First-principles data

[transition-state theory on rev-vdW-DF2//r2SCAN+rVV10 (no better than guessing on published processes)] bare W(110) versus methylated amorphous SiO2 (a model of SiOCH), with 2.8 Si-CH3 and 1.4 OH per nm², initial uptake of tetrakis(dimethylamido)hafnium after the inhibitor aniline (100 Pa; a full layer wherever it stays), precursor at 10 Pa (remark: this method missed its lab check on sticking probabilities; first steps on ideal surfaces, not a film's selectivity; one patch of a glass that a learned potential made; the slab may have a lower form; this approach missed its lab check on selectivity; uptake on SiOCH is rough; uptake on W(110) is rough): log10[uptake rate on W(110) / uptake rate on SiOCH] at 150 °C = -6.3, log10[uptake rate on W(110) / uptake rate on SiOCH] at 250 °C = -7.1, log10[uptake rate on W(110) / uptake rate on SiOCH] at 350 °C = -7.7